According to MACE-MPA-0 (machine-learned potential), LiNa2AgO2 (C2/c) has an incompressibility of 42 GPa.
According to PBE+D3, Al$_4$P$_3$As (11-20) (R3m) (slab thickness = 3.9 Å) has an EA of 3.92 eV.
According to PBEsol+D3, a neutral vacancy on the Cd sublattice (VCd) in defect chalcopyrite cadmium gallium selenide (vs. pure elements, 35 atoms/cell) (remark: doubtful: it includes the strain energy of another functional's geometry) has a formation enthalpy of 3.17 eV.
According to GGA-PBEsol, the (11-20) surface of Pb5SSe2Te2 (R3m) (6.6 Å film) has a surface energy σ of 0.49 J/m².